Task: estimate the DD-PBE0 on HSE06 geometries result for Mg on Hf's site next to Ta on Hf's site in HfZrO4 (Pc) (polar orthorhombic phase, Hf and Zr in alternate (001) planes, charge 0, spin 1/2, about C1 symmetry, nucleus: Ta with 7 O at 1.87 to 2.26 Å, part of the defect, 3.76 Å from the atom with the most spin) (remark: transition-metal guests' couplings missed their lab check; the isotropic part lacks core polarization).
Answer: ¹⁸¹Ta anisotropic hyperfine parameter b (A∥ = a + 2b) -0.28 MHz